AlMe2Cl adsorbed on Si(111), with one OH on each top Si atom, molecularly adsorbed at 0.87 per nm² | RPBE-D3//r²SCAN+rVV10 (remark: not checked against measurements; an idealized termination; counts from the monomer, though the vapour can be largely dimers) | adsorption energy (negative if bound): -1.25 eV
O₃ on defective single-layer MoS₂ (unsupported), with 1 in 16 S sites of the top S layer vacant, molecularly adsorbed at 0.72 per nm² | ωB97M-V//r²SCAN+rVV10 (remark: not checked against measurements; at best metastable, as a reacted form is lower in r2SCAN+rVV10) | adsorption energy (negative if bound): -2.66 eV
C₂H₄ on Rh(111) with 4.0 preadsorbed C atoms per nm², supercell area of 1.01 nm² | rev-vdW-DF2 (remark: this method missed its lab check on clean surfaces) | adsorption energy (negative if bound): -1.11 eV | change in adsorption energy from the clean surface (positive if weaker): 0.15 eV
HCl on Al-terminated RuAl(100) with 20.5 O atoms per nm² preadsorbed, supercell area of 1.07 nm² | rev-vdW-DF2 (remark: this method missed its lab check on clean surfaces; the surface itself rearranges; the layer has a lower arrangement that the search missed; may include a further rebuilding of the surface) | adsorption energy (negative if bound): -0.37 eV | change in adsorption energy from the clean surface (positive if weaker): -0.08 eV
AlMe2Cl adsorbed on a free monolayer of WS2, coverage 0.72 per nm², intact | RPA+rSE@PBEsol//r²SCAN+rVV10 (remark: not checked against measurements; counts from the monomer, though the vapour can be largely dimers) | adsorption energy (negative if bound): -0.56 eV
amorphous SiO₂ with 2.1 OSiMe3 and 2.1 OH per nm², with adsorbed Mo(CO)₆, molecularly adsorbed at 0.69 per nm² | HSE06-D3//r²SCAN+rVV10 (remark: not checked against measurements; one small patch, and a learned potential made the glass; the surface is metastable, as it has a lower form) | adsorption energy (negative if bound): -0.76 eV
H₂S on the monoclinic HfO₂(1̄11) facet, hydroxylated with 2.3 terminal and 2.3 bridging OH per nm² and carrying 2.3 H₂O per nm², molecularly adsorbed at 0.76 per nm² | RPA@PBEsol//r²SCAN+rVV10 (remark: not checked against measurements; at best metastable, as a reacted form is lower in r2SCAN+rVV10) | adsorption energy (negative if bound): -0.53 eV
H₂S adsorbate on a fluorinated wz-ZnO(0001) slab with 5.6 bridging F per nm², molecularly adsorbed at 0.92 per nm² | RPBE-D3//r²SCAN+rVV10 (remark: not checked against measurements; the slab has an unscreened polarization field; at best metastable, as a reacted form is lower in r2SCAN+rVV10) | adsorption energy (negative if bound): -0.84 eV
SiMe3Cl adsorbed on fluorinated rutile TiO2(110), with 5.2 terminal F and 5.2 bridging F per nm², coverage 0.87 per nm², intact | RPBE-D3//r²SCAN+rVV10 (remark: not checked against measurements; depends on the slab's thickness; the surface is metastable, as it has a lower form) | adsorption energy (negative if bound): -0.37 eV
HfCl₄ adsorbed on H-terminated 4H-SiC(0001̄), with one H on each top C atom, molecularly adsorbed at 1.02 per nm² | HSE06-D3//r²SCAN+rVV10 (remark: not checked against measurements) | adsorption energy (negative if bound): -0.61 eV
EtSH adsorbed on bare Pt(111), coverage 0.94 per nm², intact | r²SCAN+rVV10 (remark: this method missed its lab check) | adsorption energy (negative if bound): -1.72 eV
SiH3(NEt2) adsorbed on hydroxylated α-Al2O3(0001), with 15.3 bridging OH per nm², coverage 0.73 per nm², intact | r²SCAN+rVV10 (remark: not checked against measurements) | adsorption energy (negative if bound): -0.74 eV
AlMe3 adsorbed on hydroxylated bixbyite In2O3(111), with 3.4 bridging OH per nm², molecularly adsorbed at 0.56 per nm² | ωB97M-V//r²SCAN+rVV10 (remark: not checked against measurements; counts from the monomer, though the vapour can be largely dimers; at best metastable, as a reacted form is lower in r2SCAN+rVV10) | adsorption energy (negative if bound): -2.20 eV
AlMe2(OiPr) adsorbed on Si0.5Ge0.5(100)-(2×1), with one H on each dimer atom, molecularly adsorbed at 0.82 per nm² | rev-vdW-DF2//r²SCAN+rVV10 (remark: not checked against measurements; one random arrangement of the alloy; counts from the monomer, though the vapour can be largely dimers; at best metastable, as a reacted form is lower in r2SCAN+rVV10) | adsorption energy (negative if bound): -0.55 eV
CH₃CH₂CH₂CH₃–MoSi₂(110) adsorption system (tetragonal substrate, molybdenum/silicon surface termination) | r²SCAN+rVV10//rev-vdW-DF2 (remark: the same calculation in rev-vdW-DF2 missed its lab check) | adsorption energy (negative if bound): -0.61 eV | formation energy (against CH4(g) and H2(g)): 1.60 eV
AlEt3 adsorbed on a free sheet of graphene, molecularly adsorbed at 0.77 per nm² | RPBE-D3//r²SCAN+rVV10 (remark: not checked against measurements; counts from the monomer, though the vapour can be largely dimers) | adsorption energy (negative if bound): -0.69 eV